Simulation summary

r²SCAN+rVV10 predicts that the band of the Ge-O stretch of OH bonded to Ge (mixed with the Ge-O stretch of O bonded to Ge and Hf; the higher in wavenumber of 2 such; one mode per cell) at the reacting site after the step Ge-O-H* + Hf(NMe2)4 → Ge-O-Hf(NMe2)3* + HNMe2 (earlier: GeCl4 binds at O-H and loses Cl as HCl, then H2O replaces the grafted group's Cl with OH, releasing HCl (three times)) on α-cristobalite SiO₂(101) surface with 4.9 single silanol groups per nm² (1.6 nm² cell) (remark: such values missed their lab check in r2SCAN+rVV10; the product may have lower forms) has a harmonic wavenumber of 759 cm-1.